Computed values

| Compound | Symmetry | Case | Functional | Remark | Surface formation energy [J/m2] |
|---|---|---|---|---|---|
| Y5Au4Al | P4/mmm | (101) surface, 3.5 Å film | HSE06 | doubtful: it includes the strain energy of another functional's geometry | 1.4 |
| Ga4BNP4(010) slab | Cm, monoclinic | 5.4 Å slab | MACE-MPA-0 (machine-learned potential) | - | 0.6 |
| Ti2FePtSb2(110) slab | I-42d, tetragonal | 4.3 Å slab | r²SCAN+rVV10 | - | 1.8 |
| Nb4W2Mo3(11-20) slab | P-3m1, trigonal | 6.8 Å slab | PBEsol | - | 3.1 |